crystal, symmetry, functional, density of states within about 0.4 eV of the Fermi level [states/eV per atom]
Pd2MgAs, Pnma, HSE06, 0.248